Crystal & Space group & Theory & Formation energy [eV/atom] \\
\hline
Lu3Mn2Si3 & Cmcm & DFT-PBE & -0.65 \\
GeMoSi & I4mm, No. 107 & DFT-PBEsol & -0.40 \\